DFT results

Task: estimate the HSE06 on r²SCAN geometries result for a Ga atom (bonded to 4 O; 2.69 Å from the defect) at an O vacancy holding one H (charge -1; as H on metal; the missing O was bonded to 1 In, 1 Ga and 1 Zn; nearest metals Zn at 1.6 Å, In at 2.0 Å, Ga at 2.5 Å, Zn at 3.1 Å and Zn at 3.5 Å) in amorphous InGaZnO4 generated with a cooling rate of 270 K/ps (remark: such values missed their lab check; a learned potential made the glass; it may ionize in a larger cell; metals trap two of the electrons, and in HSE06 such forms are almost never as stable as charge +1; includes a lasting rearrangement of the glass).
Answer: C_Q (e²qQ/h) of ⁷¹Ga -16.2 MHz

Task: estimate the HSE06 on r²SCAN geometries result for a Ga atom (bonded to 5 O; 2.86 Å from the defect) at interstitial H (charge -1; as H on metal; nearest metals Ga at 1.6 Å, Ga at 2.8 Å, Ga at 2.9 Å, Ga at 3.0 Å and Ga at 3.2 Å) in Ga2O3 in the amorphous state (remark: such values missed their lab check; a learned potential made the glass; usually not the lowest form at this charge).
Answer: C_Q (e²qQ/h) of ⁷¹Ga -11.9 MHz

Q: What does HSE06 on r²SCAN geometries give for a Ga atom (bonded to 4 O; 2.28 Å from the defect) at interstitial H (charge -1; as a hydroxyl; nearest metals Ga at 2.3 Å, Ga at 2.8 Å, In at 2.9 Å, Zn at 2.9 Å and In at 3.3 Å) in non-crystalline In–Ga–Zn oxide with [In]:[Ga]:[Zn] = 2:2:1 (remark: such values missed their lab check; a learned potential made the glass; metals trap two of the electrons, and in HSE06 such forms are almost never as stable as charge +1; includes a lasting rearrangement of the glass)?
A: The C_Q (e²qQ/h) of ⁷¹Ga is -15.9 MHz.

Q: What does HSE06 on r²SCAN geometries give for a Ga atom (bonded to 4 O at 1.80 to 1.88 Å) (the higher in coupling of 2 such) in non-crystalline In–Ga–Zn oxide with [In]:[Ga]:[Zn] = 1:3:2 (quenched structure 5, no defects) (remark: such values missed their lab check; a learned potential made the glass)?
A: The C_Q (e²qQ/h) of ⁷¹Ga is 17.8 MHz.

Q: What does LAK on r²SCAN geometries give for a Ga atom (bonded to 4 O at 1.80 to 1.94 Å) in amorphous Ga-Zn oxide (Ga:Zn = 2:1) (defect-free, quenched sample 2) (remark: such values missed their lab check; a learned potential made the glass)?
A: The C_Q (e²qQ/h) of ⁷¹Ga is -27.8 MHz.

Q: What does HSE06 on r²SCAN geometries give for a Ga atom (bonded to 4 O; 3.68 Å from the defect) at interstitial H (charge -1; as a hydroxyl; nearest metals Ga at 2.4 Å, Ga at 2.7 Å, In at 2.7 Å, Ga at 2.9 Å and Ga at 3.6 Å) in amorphous In-Ga oxide (In:Ga = 1:5) (remark: such values missed their lab check; a learned potential made the glass; metals trap two of the electrons, and in HSE06 such forms are almost never as stable as charge +1; includes a lasting rearrangement of the glass)?
A: The C_Q (e²qQ/h) of ⁷¹Ga is 16.2 MHz.

Task: estimate the LAK on r²SCAN geometries result for a Ga atom (bonded to 4 O; 3.76 Å from the defect) at an O vacancy holding one H (charge +1; as H on metal; the missing O was bonded to 1 In, 1 Ga and 2 Zn; nearest metals Zn at 1.9 Å, Zn at 1.9 Å, In at 2.3 Å, Ga at 2.9 Å and Ga at 3.6 Å) in amorphous In-Ga-Zn oxide (In:Ga:Zn = 1:1:2) (remark: such values missed their lab check; a learned potential made the glass).
Answer: C_Q (e²qQ/h) of ⁷¹Ga -11.8 MHz

Task: estimate the LAK on r²SCAN geometries result for a Ga atom (with a share of the trapped electrons; neighbours O at 1.92, 1.99, 2.06 and 2.16 Å; nearest metal Ga at 2.56 Å; 1.7 Å from the defect) at an O vacancy (charge 0; the missing O was bonded to 1 In and 2 Ga; nearest metals Ga at 1.7 Å, Ga at 1.7 Å, In at 2.5 Å, In at 2.9 Å and Ga at 3.2 Å) in amorphous In-Ga oxide (In:Ga = 1:1) (remark: such values missed their lab check; a learned potential made the glass).
Answer: C_Q (e²qQ/h) of ⁷¹Ga -19.7 MHz and η_Q 0.47

Q: What does r²SCAN with semicore states give for a Ga atom (bonded to 4 O at 1.82 to 1.88 Å) (the higher in coupling of 2 such) in amorphous Ga-Zn-O with Ga:Zn = 1:2 (quenched structure 2, no defects) (remark: such values missed their lab check; a learned potential made the glass)?
A: The C_Q (e²qQ/h) of ⁷¹Ga is 21.0 MHz.

Task: estimate the LAK on r²SCAN geometries result for a Ga atom (bonded to 4 O; 3.80 Å from the defect) at an O vacancy holding one H (charge -1; as H on metal; the missing O was bonded to 3 Ga; nearest metals Ga at 1.6 Å, Ga at 1.8 Å, Ga at 2.1 Å, Ga at 3.4 Å and Ga at 3.4 Å) in amorphous Ga-Zn oxide (Ga:Zn = 5:1) (remark: such values missed their lab check; a learned potential made the glass; metals trap two of the electrons, and in HSE06 such forms are almost never as stable as charge +1).
Answer: C_Q (e²qQ/h) of ⁷¹Ga -19.5 MHz

Q: What does LAK on r²SCAN geometries give for a Ga atom (bonded to 4 O at 1.82 to 1.85 Å) in amorphous In-Ga-O with In:Ga = 1:2 (quenched structure 2, no defects) (remark: such values missed their lab check; a learned potential made the glass)?
A: The C_Q (e²qQ/h) of ⁷¹Ga is -11.5 MHz.

Task: estimate the r²SCAN with semicore states result for a Ga atom (bonded to 4 O at 1.81 to 1.88 Å) in amorphous In-Ga-Zn oxide (In:Ga:Zn = 2:1:1) (defect-free, quenched sample 2) (remark: such values missed their lab check; a learned potential made the glass; the sign means little, as η is near 1).
Answer: C_Q (e²qQ/h) of ⁷¹Ga -16.4 MHz